1. SC16 gallium monoarsenide(110) surface, slab thickness = 4.9 Å: r2SCAN (remark: doubtful: it includes the strain energy of another functional's geometry) γ_surf 0.64 J/m² [experiment: GaAs (zinc-blende, F-43m): surface energy = 0.86 J/m² ((110) face)]
2. LaSH (P4/nmm), (100) surface, 12.2 Å film: PBE γ_surf 0.90 J/m²
3. CuAuSn(001) surface (No. 139), slab thickness = 6.5 Å: PBEsol γ_surf 0.89 J/m²
4. MgZnO2 (P4/mmm), (110) surface, 17.0 Å film: PBEsol+D3(BJ) γ_surf 1.56 J/m²
5. FeNiP4(110) surface (No. 10), slab thickness = 7.5 Å: r2SCAN (remark: doubtful: it includes the strain energy of another functional's geometry) γ_surf 1.09 J/m²
6. AuZr2(001) surface (No. 139), slab thickness = 22.8 Å: LDA γ_surf 2.45 J/m²
7. CaGaGeH (P3m1), (11-20) surface, 8.3 Å film: optB86b-vdW (remark: doubtful: it includes the strain energy of another functional's geometry) γ_surf 0.93 J/m²
8. L1₀-ordered AuAg(110) surface, slab thickness = 12.3 Å: PET-OMat-S (machine-learned potential) γ_surf 0.84 J/m²
9. MoCo2B4(100) surface (No. 71), slab thickness = 7.6 Å: revPBE (remark: doubtful: it includes the strain energy of another functional's geometry) γ_surf 2.84 J/m²
10. ordered Cd0.4Zn0.6S0.6Te0.4(11-20) surface (No. 160), slab thickness = 6.3 Å: PET-OMat-S (machine-learned potential) γ_surf 0.18 J/m²
11. 2H-gold(0001) surface, slab thickness = 12.2 Å: LDA (remark: doubtful: it includes the strain energy of another functional's geometry) γ_surf 1.53 J/m² [experiment: Au (fcc, Fm-3m): mean surface energy = 1.4 J/m²]
12. CdCl2 (cadmium dichloride) (No. 58), (001) surface, slab thickness = 3.9 Å: r2SCAN γ_surf 0.17 J/m²
13. MoNi4(001) surface (No. 87), slab thickness = 5.3 Å: LDA (remark: doubtful: it includes the strain energy of another functional's geometry) γ_surf 3.19 J/m²
14. Sc2O3 (scandium sesquioxide) (No. 164), (0001) surface, slab thickness = 11.1 Å: r2SCAN γ_surf 0.65 J/m²
15. Be2Cd3S4Te (I-4m2), (100) surface, 3.9 Å film: r2SCAN+D3(BJ) (remark: doubtful: it includes the strain energy of another functional's geometry) γ_surf 0.41 J/m²
16. TiNbB2 (Amm2), (010) surface, 4.9 Å film: MACE-MPA-0 (machine-learned potential) γ_surf 3.27 J/m²